Simulation summary

Compound & Symmetry & Case & Method & Remark & Result \\
\hline
cubic yttrium oxide & - & F_O center, charge 0, spin 1/2, about C1 symmetry, nucleus: F with 4 Y at 2.33 to 2.60 Å, part of the defect, 2.6 Å from the atom with the most spin & HSE06 hybrid DFT & this charge is never the stable one & Voronoi atomic spin population ρ 0.009 electrons; s-orbital spin population in the atom's PAW sphere 0.001 electrons; p contribution to the site's PAW-sphere spin magnetisation 0.002 electrons \\
wurtzite-structure GaN with 25% of its cation sites occupied by Y & - & stress-free, one quasi-random Ga36Y12N48 cell, lowest unconstrained path found for polarization reversal in 48 formula units & r2SCAN+rVV10 & - & volume per cation site (TS) 26.13 Å3; saddle-point c/a ratio 1.602; computed electronic band gap (at the transition state) 1.9 eV \\
R3m InGaZnO4 with 11.1% of the Zn atoms replaced by Hf (1.4×10²¹ cm⁻³) & - & crystal with Ga and Zn in separate layers, periodic array of neutral dopants, at the undoped r2SCAN lattice & r2SCAN meta-GGA & not checked against measurements & average linear lattice expansion if the cell were free to relax 0.683 %; c-axis lattice strain upon cell relaxation 0.990 %; in-plane lattice strain (⊥ c) on relaxing the cell 0.530 %; linear lattice strain per unit dopant concentration 5.01 Å3; computed lattice-strain contribution to the doping-induced band gap change -0.087 eV \\
NiO⁻ formation by gas-phase elimination of atomic O from NiO2⁻ & - & - & ωB97M-V//ωB97X-D3(BJ) & not checked against measurements; unsure, as CCSD(T) disagrees; a ground state's spin is unsure & E_diss at 0 K 4.80 eV \\
4H-silicon carbide & - & V_C-H_i pair, in its lowest form at each charge & HSE06 hybrid DFT & it may have changed its form; not checked against measurements & strain-induced shift in formation energy under -2% in-plane biaxial strain on (001), q = +1, E_F = E_VBM -277 meV; strain-induced shift in formation energy under +2% in-plane biaxial strain on (001), q = +1, E_F = E_VBM 23 meV \\
aniline adsorbed on clean Ru(0001) & - & coverage 0.99 per nm², intact & vdW-DF2 & the same calculation in r2SCAN+rVV10 missed its lab check & electronic adsorption energy ΔE_ads, exothermic negative -1.22 eV \\
wurtzite Al0.67Sc0.33N with Zn on 6.25% of the cation sites and compensating vacancies on 2.08% of the N sites & - & stress-free, one quasi-random Al29Sc16Zn3N47 cell, single domain & r2SCAN meta-GGA & the same calculation in r2SCAN+rVV10 missed its lab check & d33 21.6 pm/V; d31 -7.8 pm/V; d15 -2.8 pm/V; piezoelectric strain coefficient d33,f of a laterally clamped film, along c 12.08 pm/V \\
SiMe3(NMe2) adsorbed on TiN(111), with a full layer of NH in the places of the next N & - & coverage 1.08 per nm², intact & r2SCAN+rVV10 & an idealized termination & deformation energy of the surface 0.02 eV; E_def(adsorbate) 0.01 eV; adsorbate-surface interaction energy E_int at the adsorbed geometry -0.68 eV; nonlocal correlation contribution to the adsorption energy (dispersion) -0.47 eV \\
C2F5⁺ + CH3 + 2e⁻ channel in electron ionization of gas-phase CF3CF2CH3 & - & parent molecule: 1,1,1,2,2-pentafluoropropane & r2SCAN-D4//ωB97X-D3(BJ) & - & thermochemical reaction threshold ΔE(0 K) 13.18 eV \\
aqueous SiHF2-SiH3 & - & before any attack on the bond shown by the dash & ωB97M-V/SMD//B3LYP-D4 & - & Si-Si Wiberg bond order (bond to the leaving group) 0.95; partial charge on the central Si from IAO population analysis 1.35 e; IAO charge on the leaving Si 0.35 e; energy of the highest occupied molecular orbital -10.514 eV; LUMO energy level (E_LUMO, potentially a diffuse state) 1.002 eV \\
MnP-type NiSi(010) / about 10 Å of melt-quenched TiN / MnP-type NiSi(010) junction & - & the lowest in energy of 3 small samples, listed from the bottom up, close-packed rows parallel & RPBE & the same calculation in r2SCAN missed its lab check; a learned potential made the glass & rigid work of separation at the weakest rigid cut 2.48 J m-2; work of separation with relaxation, at the weakest rigid cut 1.78 J m-2; rigid work of separation (between the lower NiSi and the TiN) 2.93 J/m²; rigid work of separation (between the TiN and the upper NiSi) 2.48 J/m² \\
Si(100)-(2×1), with one OH and one H on each dimer, and every OH on the same side of the row & - & C atom (in C12H33HfN4; bonded to 3 H and N; one of 4 alike) of reacted Hf(NEtMe)4 (turned into C12H33HfN4 (with H from the slab, on O)), coverage 0.42 per nm² & r2SCAN ΔSCF on r2SCAN+rVV10 geometries & its lab check passed, but had no case like this; other products may be lower & BE(C 1s) relative to E_vac of the surface prior to adsorption (single-line experimental calibration) 289.47 eV \\
non-crystalline Al2O3 with 7.2 surface OH groups per square nanometer & - & reaction O-[C6H15Si]* + MoO2Cl2 → O-MoOCl2(O[C6H15Si])* at a full inhibitor layer of butyl(dimethylamino)dimethylsilane (bound by SiMe2(nBu)(NMe2) + H* → SiC6H15* + C2H7N; 2.7 per nm²), 1.11 nm² cell & r2SCAN+rVV10 & an unconfirmed saddle; one patch of a glass that a learned potential made; the slab has a lower form & net Bader charge of the reacting Si atom at the TS 3.04 e; net Bader charge of the reacting Mo atom at the TS 2.47 e \\
threefold-coordinated Si atom with one dangling bond and three Si neighbours, near the interface between Si2N2O and Si(001) & - & 1.0 Å into the Si from interface 2 & HSE06 hybrid DFT & one site in one model; one charge is only metastable; this method failed its lab check & ε(+1/0) − E_VBM, Si -0.02 eV; energy from the +1/0 defect level up to the conduction band minimum of silicon 1.15 eV; (+1/0) charge transition level above the a-Si2N2O VBM 1.76 eV; (+1/0) charge transition level below the CBM of amorphous Si2N2O 3.25 eV \\
alpha-quartz silica & - & V_Si-H_i pair, charge -2, spin 1/2, about C1 symmetry, nucleus: Si with 4 O at 1.58 to 1.64 Å, 3.71 Å from the atom with the most spin & HSE06 hybrid DFT & the isotropic part lacks core polarization & eigenvalue of A(²⁹Si) closest to zero -11.8 MHz; median-magnitude eigenvalue of A(²⁹Si) -12.2 MHz; ²⁹Si HF tensor principal value A_ii (largest in magnitude) -16.8 MHz \\
amorphous InGaZnO_x (In/Ga/Zn molar ratio 2/1/2) & - & O atom (bonded to 1 In and 2 Zn; 3.97 Å from the defect) at an O vacancy holding one H (charge +1; as H on metal; the missing O was bonded to 1 In, 1 Ga and 1 Zn; nearest metals Ga at 1.6 Å, Zn at 2.0 Å, In at 2.4 Å, Zn at 3.5 Å and Zn at 3.7 Å) & r2SCAN meta-GGA & not checked against measurements; a learned potential made the glass; without the cell's charged background, about 0.2 eV higher per unit of positive charge; with the core hole its sign may differ & initial-state ΔBE(O 1s) vs. the O mean in the defect-free film -0.47 eV; initial-state oxygen 1s core-electron binding energy minus that of the same atom without the defect -0.04 eV \\
otherwise H-covered GaN(0001), strained by +1.5% in its plane & - & reaction NH3(g) + CH3* → NH2* + CH4(g) (exchange with a surface group; the molecule's H atom bonds to the surface group's C atom, and the rest of the molecule stays on the surface) at a surface Ga atom, H on three top atoms in four, a neighbouring Ga bears H, 1.08 nm² cell & transition-state theory on RPBE//r2SCAN+rVV10 & not checked against measurements & base-10 logarithm of the per-site rate (s⁻¹, per free site) of barrier crossing from the gas at 1 Torr and 700 °C 0.1; base-10 logarithm of the per-site rate (s⁻¹, per free site) of barrier crossing from the gas at 1 Torr and 900 °C 0.4; base-10 logarithm of the per-site rate (s⁻¹, per free site) of barrier crossing from the gas at 1 Torr and 1100 °C 0.7; log k (base 10, s⁻¹) referenced to the adsorbed state, T = 700 °C 6.0; log k (base 10, s⁻¹) referenced to the adsorbed state, T = 900 °C 7.2; log k (base 10, s⁻¹) referenced to the adsorbed state, T = 1100 °C 8.1 \\
OH* on rutile TiO2(110) chlorinated with 2.6 on-top and 2.6 bridging Cl per nm² & - & coverage 0.87 per nm², intact & r2SCAN+rVV10 & a bond of the surface opens & closest bonding distance of adsorbate O to surface Ti 1.96 Å; shortest O-H···Cl hydrogen bond length, from adsorbate H to acceptor Cl 2.32 Å; largest adsorption-induced change in O-H bond length 0.003 Å \\
SiF* + H* → Si* + HF* on PtSi(011) (Si termination, cell with b < a < c) & - & - & optB88-vdW//rev-vdW-DF2 & the same calculation in rev-vdW-DF2 missed its lab check & barrier height from the separately adsorbed reactants 2.08 eV \\
zinc-blende ZnS(110), with one H2S for each top Zn, a third of them split into SH and H & - & C atom (in C3H9Si; bonded to 3 H and Si; one of 3 alike) of the adsorbed product of the step S-H* + SiMe3(NMe2) → S-SiMe3* + HNMe2, coverage 0.82 per nm² & r2SCAN ΔSCF on r2SCAN+rVV10 geometries & not checked against measurements; the surface is metastable, as it has a lower form; the product may have lower forms & C 1s core-level shift relative to C bonded to 3 H and one Si in gas-phase SiMe3(NMe2) -0.53 eV; initial-state shift ΔE_init(C 1s) relative to C bonded to 3 H and Si in a free Me3SiNMe2 molecule 0.74 eV; final-state contribution to the C 1s core-level shift relative to C bonded to 3 H and Si in gas-phase SiMe3(NMe2) -1.27 eV \\
gaseous VCl3I & - & name: trichloroiodovanadium & ωB97X-D3(BJ) & - & E_ZPE 0.141 eV; lowest harmonic wavenumber ν̃_min 70 cm-1; maximum harmonic vibrational wavenumber 528 cm-1 \\
elementary step CH3CH2CH2CH* + * → CH3CH2CH2C* + H* on Ni(111) & - & - & r2SCAN+rVV10//rev-vdW-DF2 & not checked against measurements & ΔE_r (each adsorbed species calculated separately) -0.53 eV \\
amorphous InGaZnO_x (In/Ga/Zn molar ratio 1/3/2) & - & O atom (bonded to 2 Ga and 1 Zn at 1.81 to 2.02 Å), defect-free, quenched sample 4 & HSE06 on r2SCAN geometries & such values missed their lab check; a learned potential made the glass & nuclear quadrupole coupling constant C_Q of ¹⁷O 5.80 MHz \\
the gas-phase dissociative ionization e⁻ + EtOH → OEt⁺ (rearranged) + H + 2 e⁻ & - & parent molecule: ethanol & PBE0-D3(BJ)//ωB97X-D3(BJ) & - & thermochemical reaction threshold ΔE(0 K) 10.57 eV \\
Rh2Si & Pnma & N substituting for Rh in an off-center position, the 4c Rh site whose nearest neighbor is Si at 2.39 Å & LAK + defect scattering theory & not checked against measurements & Δρ_0,avg/c in the dilute limit 61.3 μΩ cm per at.% \\
polar orthorhombic (Pca21) Hf0.5Zr0.5O2 with V on 6.25% of the cation sites and N on 3.12% of the anion sites & - & stress-free, one quasi-random Hf15Zr15V2O62N2 cell, single domain, axis 1 the long one and 3 along the polarization as counted from fluorite & r2SCAN+rVV10 & not checked against measurements; functionals disagree widely & d33 -2.1 pm/V; piezoelectric strain coefficient d33,f of a laterally clamped film, along c -4.51 pm/V \\
β-gallium oxide & - & Cr_Ga center, on the Ga site with 6 O neighbours at a mean 2.00 Å, net spin 1 μB at charge +2 and 2 μB at charge +1, in a metastable form at charge +2 & DD-r2SCAN & may be a broken-symmetry spin state; the carrier changes its orbital on the way; the host also self-traps holes; from an extrapolated curve; such barriers missed their lab check, and real ones can be far lower & classical activation energy for hole capture at charge +1, from the CC diagram 0.04 eV \\
electron-attachment-induced cleavage of vapor-phase RhCl(CO)2 into neutral Rh(CO)2 and the atomic chlorine anion & - & - & PBE0-D3(BJ)//ωB97X-D3(BJ) & not checked against measurements & thermochemical reaction threshold ΔE(0 K) 0.16 eV \\
amorphous InGaZnO4 cooled from the melt at 270 K/ps & - & Ga atom (neighbours O at 1.87, 1.88 and 1.91 Å; H at 1.52 Å; nearest metal Ga at 2.89 Å; 1.52 Å from the defect) at interstitial H (charge -1; as H on metal; nearest metals Ga at 1.5 Å, Zn at 2.5 Å, In at 2.6 Å, Zn at 2.9 Å and In at 3.3 Å) & r2SCAN meta-GGA & not checked against measurements; a learned potential made the glass; usually not the lowest form at this charge; without the cell's charged background, about 0.2 eV higher per unit of positive charge; with the core hole its sign may differ & initial-state ΔBE(Ga 1s) vs. the Ga mean in the defect-free film 0.01 eV; initial-state gallium 1s core-electron binding energy minus that of the same atom without the defect -0.08 eV \\
clean (110) facet of Mo & - & reaction BuNH2 → C4H10N* + H* (by C-H scission; BuNH2 = butylamine), 1.12 nm² cell, gas at 10 Pa & transition-state theory on rev-vdW-DF2//r2SCAN+rVV10 & this method missed its lab check on sticking probabilities & Arrhenius activation energy at 250 °C, relative to the adsorbed state 0.46 eV; lg(k/s⁻¹) for the reaction starting from the adsorbed state, 250 °C 8.0; log10 of the reverse rate constant in s⁻¹ at 250 °C 4.2; log10 of the reactive sticking probability at 250 °C 0.0 \\
gaseous GaMe2(OSiH3) & - & name: dimethyl(siloxo)gallium & ωB97X-D3(BJ) & - & center–ligand internuclear distance R(Ga–C) 1.952 Å; Ga-O internuclear distance 1.804 Å; C–Ga–C interatomic angle 133 °; smallest angle between Ga–C and Ga–O bonds at the same Ga atom 112 °; max. bond angle C-Ga-O 115 ° \\
gas-phase dissociative electron attachment e⁻ + aniline → Ph + NH2⁻ & - & - & B2GP-PLYP-D3(BJ)//ωB97X-D3(BJ) & not checked against measurements & thermochemical reaction threshold ΔE(0 K) 3.76 eV \\